Simulation summary

At the r2SCAN meta-GGA level, interstitial Ca in 3C-SiC [F-43m] (in the lowest form on its migration path) (remark: a rival form or path lies close; not checked against measurements) shows a lowest principal value of the force dipole tensor at defect charge q = +2, Fermi level at the top of the valence band (positive when it dilates the crystal) of 19.9 eV, an intermediate principal value of the elastic dipole tensor (positive = expansive) for charge state +2, Fermi level at the VBM of 31.3 eV and a maximum principal elastic dipole, charge +2, EF − E_VBM = 0 (positive for expansion) of 38.7 eV.